Simulation summary

Formula & Symmetry & Case & Functional & Remark & Result \\
\hline
orthorhombic Er$_{2}$HfS$_{5}$ & Pbam & - & r2SCAN+rVV10 & - & volume 20 Å³ per atom \\
tetragonal CdZnI$_{4}$ & I4$_{1}$cd & temperature: 300 & r2SCAN+rVV10 & - & lattice thermal conductivity in its best direction at 300 K by the Boltzmann equation in r2SCAN 0.32 W/(m K); mean lattice thermal conductivity with one isotope of each element at 300 K by the Boltzmann equation in r2SCAN 0.29 W/(m K); share of the heat-carrying phonons' scattering that is by four-phonon collisions at 300 K by the Boltzmann equation in r2SCAN 13.5 %; free path beyond which half of the heat is carried at 300 K by the Boltzmann equation in r2SCAN 15.1 nm; lattice thermal conductivity along a at 300 K by the Boltzmann equation in r2SCAN 0.28 W/(m K); lattice thermal conductivity along b at 300 K by the Boltzmann equation in r2SCAN 0.28 W/(m K) \\
rhombohedral Cu$_{4}$Pt$_{3}$O$_{8}$ & R-3m & temperature: 600, bands: hse06, carriers: holes, doping: 19 & phonons at Γ and the response to a field (r2SCAN+U) & - & polar phonon's effective energy 7 meV \\
chalcopyrite ZnGeP2 & I-42d & temperature: 300, mass of: Zn, mass: 9.0 & Boltzmann equation in r2SCAN, with Zn's mass set to 9 & - & mean lattice thermal conductivity at 300 K by the Boltzmann equation in r2SCAN, with one element's mass changed 50.66 W/(m K); lattice thermal conductivity in its best direction at 300 K by the Boltzmann equation in r2SCAN, with one element's mass changed 50.92 W/(m K); lattice thermal conductivity in its worst direction at 300 K by the Boltzmann equation in r2SCAN, with one element's mass changed 50.53 W/(m K); ratio of the best direction's lattice thermal conductivity to the worst's at 300 K by the Boltzmann equation in r2SCAN, with one element's mass changed 1.01; mean lattice thermal conductivity with one isotope of each element at 300 K by the Boltzmann equation in r2SCAN, with one element's mass changed 58.01 W/(m K); mean width of the phonons, as a share of their frequency, at 300 K by the Boltzmann equation in r2SCAN, with one element's mass changed 0.36 % \\
rhombohedral ZnBe$_{4}$Se$_{5}$ & R3m & - & DFT (r2SCAN) & - & density 4.51 g/cm³; energy above competing phases 28 meV/atom; cohesive energy 3.82 eV/atom \\
tetragonal KPb$_{4}$LaSe$_{6}$ & I4$_{1}$/amd & temperature: 600, bands: hse06, doping: 19 & Boltzmann transport at a constant relaxation time (r2SCAN's bands fitted to HSE06's, with spin-orbit coupling) & - & Seebeck coefficient with 10¹⁹ electrons per cm³ at 600 K from the bands alone -312 μV/K; conductivity mass with 10¹⁹ electrons per cm³ at 600 K 0.28 mₑ; complexity factor with 10¹⁹ electrons per cm³ at 600 K 2.8; peak power factor with electrons at 600 K for 10 fs 17.9 μW/(cm K²); peak power factor with electrons at 600 K for 10 fs along the best axis 25.9 μW/(cm K²); ratio of the best axis's peak power factor with electrons at 600 K to the worst axis's at that doping 13.8 \\
trigonal Sc$_{3}$BiAs$_{2}$ & P-3m1 & spin-orbit: if heavy & the bands' velocities (r2SCAN, with PBEsol's spin-orbit correction) & - & plasma energy in r2SCAN 2.57 eV \\
hexagonal yttrium orthoaluminate & P6$_{3}$/mmc & - & DD-r2SCANH with spin-orbit coupling & - & excess of the least direct gap over the band gap by DD-r2SCANH 0.36 eV \\
cubic Ru$_{2}$GaGe & Fm-3m & - & r2SCAN+rVV10 & - & volume 13 Å³ per atom \\
orthorhombic Ru$_{4}$Si$_{3}$ & Pnma & - & DFT (r2SCAN) & - & bulk modulus 253 GPa \\
monoclinic silicon monoselenide & C2/m & - & r2SCANh & - & magnetic moment 0.0 μB per atom \\
delafossite silver aluminum oxide & R-3m & carriers: electrons & full matrix elements in PBEsol, on HSE06's bands & - & electron mobility from full matrix elements 140 cm²/(V s) \\
monoclinic NbVTe$_{2}$Cl$_{6}$O$_{2}$F$_{8}$ & Pm & - & r2SCAN+rVV10 & - & magnetic moment 0.0 μB per atom \\
rhombohedral K$_{3}$Mn$_{2}$O$_{8}$ & R-3m & - & DFT (PBEsol) & - & formation energy -1.7 eV per atom \\
trigonal AlGe$_{2}$Si$_{2}$As & P3m1 & (01-12) facet & DFT (r2SCAN) & may be polar & surface energy 1.3 J/m² \\
tetragonal BaTeF & P4/nmm & (201) facet & DFT (r2SCAN) & - & surface energy 0.2 J/m² \\